Computed values

PtTeSe [#12] by r²SCAN+rVV10 → mean atomic volume 22.8 Å³ per atom
CaNiPtSi2 [I4mm], no spin by r²SCAN → mean atomic volume 16.5 Å³ per atom
DyNi12B6 [R-3m] by r²SCAN → mean atomic volume 9.8 Å³ per atom
TlTcO4 [I41/a] by r²SCAN+rVV10 → mean atomic volume 17.2 Å³ per atom
intermetallic Ba₂AuGa [#38] by r²SCAN → mean atomic volume 34.4 Å³ per atom
intermetallic ZrPd₂Au [#139] by PBE → mean atomic volume 17.1 Å³ per atom
TlAsO3 [Pbcm] by r²SCAN+rVV10 → mean atomic volume 15.8 Å³ per atom
Th₃C₂NF [#166] by r²SCAN → mean atomic volume 18.1 Å³ per atom